Compound & Symmetry & Method & Volume [Å³/atom] \\
\hline
Y3Sc4GaN8 & Pmmm & r²SCAN+D3(BJ) & 12.3 \\